beta-N₄Si₃ (space group P6₃/m), P-vacancy pair (P_Si–V_N), q = +1, S = 1/2, 3-fold coordinated N site with a mean Si–N distance of 1.74 Å, approximate C1 symmetry
functional: PBEsol on HSE06 geometries
remark: this charge is never the stable one
summed spin population Σρ(N): 0.37 electrons
summed spin population Σρ(P): 0.26 electrons
summed spin population Σρ(Si): 0.37 electrons